Calculated properties

clean W(110), bis(acetylacetonato)dioxomolybdenum adsorbed on a full inhibitor layer of bis(dimethylamino)dimethylsilane (bound by SiMe2(NMe2)2 → SiC4H12N* + C2H6N*; 1.3 per nm²), less one molecule per cell,, in-plane cell area 1.48 nm², pressure of the gas 10 Pa by transition-state theory on optB88-vdW//r2SCAN+rVV10 (remark: not checked against measurements; with estimated vibrations) -> lg θeq for molecular adsorption at 250 °C, with no reactions considered 0.0